First-principles data

Cl on O's site next to La on Zr's site in monoclinic ZrO2 [P21/c] (in its lowest form at each charge) was studied in HSE06 (remark: not checked against measurements), where its V<sub>rel</sub> (q = -1, E<sub>F</sub> = VBM) equals 17.9 Å^3 and its V<sub>rel</sub> (q = -1, E<sub>F</sub> = CBM) equals 18.5 Å^3.
A Ga atom (bonded to 3 N at 1.85 to 1.87 Å; 2.4 Å from the defect's centre; 1.8 Å into the GaN from the interface at the N face (000-1) of GaN) at an N vacancy (charge +3; 0.9 Å into the GaN from the interface at the N face (000-1) of GaN) in a stack of Al<sub>2</sub>O<sub>3</sub>/GaN(0001) was studied in r2SCAN ΔSCF on HSE06 geometries (remark: atoms' shifts narrowly missed their lab check; one small model of the interface; the glass has partly ordered; a final state kept from drawing electrons into an empty level), where its Ga 2p core-level shift (CLS) from the mean binding energy inside the GaN in the absence of the defect equals 1.97 eV.
The band of the bend of OH bonded to Si (the higher in wavenumber of 2 such; one mode per cell) at the reacting site after the step O-H* + SiMe3(OMe) → O-SiMe2(OMe)* + CH4 on (101) surface of α-cristobalite SiO<sub>2</sub> with 4.9 Q³ silanols/nm² (supercell cross-section 1.6 nm²) was studied in rev-vdW-DF2 (remark: not checked against measurements; the product may have lower forms), where its infrared intensity I<sub>⊥</sub> (per cell, field perpendicular to the surface plane) equals 4.3 km/mol.
the decomposition of surface-bound NH<sub>3</sub> to surface-bound NH<sub>2</sub> and H on Mo(321) with 6.3 coadsorbed I atoms per nm² (cell cross-section 1.11 nm^2) was studied in harmonic transition-state theory on rev-vdW-DF2 (remark: this method missed its lab check on clean surfaces' barriers; the barrier may be too high, as the path starts above the reactants' lowest state; the layer rearranges into a higher form than its reference, and a lower one may exist), where its log10(k<sub>f</sub>/s⁻¹) at 200 °C equals 2.7, its log10(k<sub>f</sub>/s⁻¹) at 300 °C equals 4.3, its log10(k<sub>f</sub>/s⁻¹) at 400 °C equals 5.4 and its log₁₀(k_−1/s⁻¹), reverse step, per site with θ = 1 for each reacting adsorbate, T = 300 °C equals -1.7.
An O atom (bonded to 3 In and 1 Zn at 1.91 to 2.38 Å) in amorphous phase of In-Ga-Zn-O with 5:1:3 cation stoichiometry (quenched structure 5, no defects) was studied in LAK on r2SCAN geometries (remark: such values missed their lab check; a learned potential made the glass), where its ¹⁷O quadrupole coupling C_Q (eQV_zz/h) equals 1.65 MHz.
the attack of H<sub>3</sub>PO<sub>4</sub>(aq) that breaks the Si–N bond of Si(OH)<sub>3</sub>-NHSiH<sub>3</sub> (a cluster representing silicon nitride) (1 further explicit water, etchant at 1 mol/L, associative path) was studied in r2SCAN-D4/SMD//B3LYP-D4 (remark: this method missed its lab check; the change with temperature is unreliable; ωB97M-V's Si-N barriers are far below those from measured etch rates), where its log10 k (Eyring, per bond, k in s⁻¹, 80 °C, 1 M etchant) equals 6.9 and its log10 k (Eyring, per bond, k in s⁻¹, 160 °C, 1 M etchant) equals 6.2.
A surface O atom (bonded to Ta, and to Zr of the adsorbate; 1.0 Å below the adsorbate-free surface's top heavy atom) beside the adsorbed product of the step O-Zr(C5H5)(NMe2)2* + H2O → O-Zr(C5H5)(NMe2)(OH)* + HNMe2 (earlier: ZrCp(NMe2)3 binds at O-H and loses NMe2 as HNMe2) on amorphous Ta2O5 with 4.7 OH per nm² (coverage 0.79 per nm²) was studied in r2SCAN ΔSCF on r2SCAN+rVV10 geometries (remark: its lab check passed, but had no case like this; one small patch, and a learned potential made the glass; the surface is metastable, as it has a lower form; the product may have lower forms), where its O 1s core ionization energy (relative to the vacuum level of the surface with no adsorbate, calibrated using one experimental peak) equals 534.64 eV, its O 1s relative binding energy (substrate line set to zero) equals -0.59 eV, its initial-state contribution to the O 1s core-level shift relative to the substrate peak equals -0.58 eV and its final-state term of ΔE<sub>B</sub>(O 1s) relative to the substrate peak equals -0.01 eV.
Within HSE06, Ca on Al's site next to a vacancy of Al in alpha-Al2O3 [R-3c] (charge -3, spin 1/2, about C1 symmetry, nucleus: Ca with 6 O at 2.07 to 2.35 Å, part of the defect, 2.07 Å from the atom with the most spin) (remark: the isotropic part lacks core polarization) is found to have a ⁴³Ca principal hyperfine constant A<sub>1</sub> (smallest in magnitude) of -12.3 MHz, an intermediate-magnitude principal value of the ⁴³Ca hyperfine tensor of -12.4 MHz and a ⁴³Ca principal hyperfine constant A<sub>3</sub> (largest in magnitude) of -24.6 MHz.
An O atom (bonded to 3 In at 2.08 to 2.16 Å) in amorphous-phase In<sub>2</sub>O<sub>3</sub> (quenched structure 6, no defects) was studied in r2SCAN with semicore states (remark: such values missed their lab check; a learned potential made the glass), where its ¹⁷O quadrupole coupling C_Q (eQV_zz/h) equals 6.41 MHz.
Within RPBE, Cl diffusion along the Σ17 (410)[001] symmetric tilt grain boundary in fcc Cu (remark: the same calculation in r2SCAN missed its lab check) is found to have a relative energy of substitutional Cl, referenced to the most stable Cl state there of 0.29 eV, an energy of the Cl_Cu–v_Cu pair above the most favourable Cl configuration there of 0.00 eV and an interstitial or interstitialcy Cl defect energy, with the most stable Cl state there as zero of 0.51 eV.
a 4-atom Ta cluster on Pt(111) (lowest form found, unreacted with the surface) was studied in r2SCAN+rVV10 (remark: this method missed its lab check; rests on an intact structure that is metastable against reacting with the surface; the program warned about an electronic state), where its energy gain per atom on clustering of isolated adatoms (positive if clustering is favourable) equals -0.51 eV, its ΔE for detaching one adatom to infinite separation on the surface equals -0.42 eV, its energy per metal atom referenced to the bulk phase of the metal equals 0.50 eV, its E<sub>bind</sub> per atom, free-atom reference (positive = stable) equals 7.80 eV and its energy to split into supported clusters of 2 and 2 atoms equals -0.13 eV.
neutral Si–N hydrolysis of Si(NH<sub>2</sub>)<sub>2</sub>(OH)-NHSiH<sub>3</sub> (Si3N4 cluster model) in water (associative reaction in pure water with 6 more waters included explicitly) was studied in r2SCAN-D4/SMD//B3LYP-D4 (remark: this method missed its lab check; ωB97M-V's Si-N barriers are far below those from measured etch rates), where its largest free energy barrier at 25 °C measured from the reactants or any preceding minimum equals 36.5 kJ mol⁻¹ and its log₁₀(k<sub>TST</sub>/s⁻¹) per bond (pure H₂O, 25 °C) equals 6.4.